Simulation summary

Compound	Symmetry	Functional	Remark	Result	measured
Tb3CuSnS7	P63	r2SCAN	4f levels left out	energy above hull 1 meV/atom; density 5.69 g/cm³; formation energy with spin-orbit coupling -1.671 eV/atom	density = 5.79 g/cm³ (hexagonal, X-ray density)
Cs2TlCuBr5	Cmc21	r²SCAN+U+rVV10	-	electrons per atom (filled shells, Cs 5p) 6.0; band centre from the valence band top (filled shells, Cs 5p) -7.30 eV; electrons per atom (filled shells, Tl 6s) 1.7; band centre from the valence band top (filled shells, Tl 6s) -4.33 eV; electrons per atom (filled shells, Tl 6p) 1.1; electrons per atom (filled shells, Cu 3d) 9.8	-